Computed values

A surface Si atom (bonded to H and 2 Si, and to C of the adsorbate; 1.6 Å below the adsorbate-free surface's top heavy atom) beside reacted C2H4 (inserted into a surface Si-Si bond) on Si(100)-(2×1) slab with one NH2 at the same end of every dimer in a row and one H at the opposite end (adsorption density 0.85 nm⁻²) was studied in PBEsol ΔSCF on r²SCAN+rVV10 geometries (remark: other products may be lower), where its Si 2p3/2 core-level binding energy (CLBE, from the surface's pre-adsorption vacuum level, aligned to one measured peak) equals 103.81 eV and its Si 2p3/2 core-level shift with respect to the substrate line equals 0.42 eV. Within PBEsol ΔSCF on r²SCAN+rVV10 geometries, a surface Si atom (bonded to 3 N, and to O of the adsorbate; 0.2 Å below the adsorbate-free surface's top heavy atom) beside reacted HCOOH (split into OH (on Si) and CHO (on N and Si)) on bare β-Si3N4(0001) (coverage 0.67 per nm²) (remark: its lab check passed, but had no case like this; the surface is metastable, as it has a lower form; other products may be lower) is found to have a Si 2p3/2 core-level binding energy (CLBE, from the surface's pre-adsorption vacuum level, aligned to one measured peak) of 107.79 eV and a Si 2p3/2 core-level shift with respect to the substrate line of 1.07 eV. Within r²SCAN ΔSCF on r²SCAN+rVV10 geometries, a Si atom (in Cl2HSi; bonded to H and 2 Cl, and to O of the surface) of reacted SiHCl3 (split into Cl2HSi (on Ga and O) and Cl (on Ga)) on bare (010)-oriented β-Ga2O3 surface (adsorption density 0.73 nm⁻²) (remark: its lab check passed, but had no case like this; the surface is metastable, as it has a lower form; other products may be lower) is found to have a Si 2p3/2 core-level binding energy (CLBE, from the surface's pre-adsorption vacuum level, aligned to one measured peak) of 109.15 eV. Within r²SCAN ΔSCF on r²SCAN+rVV10 geometries, a Si atom (bonded to 3 Cl and Si) of intact adsorbed Si2Cl6 on bare Ge(100), with buckled dimers (p(2×2)) (coverage 0.78 per nm²) (remark: its lab check passed, but had no case like this; at best metastable, as a reacted form is lower) is found to have a Si 2p3/2 core-level binding energy (CLBE, from the surface's pre-adsorption vacuum level, aligned to one measured peak) of 106.70 eV.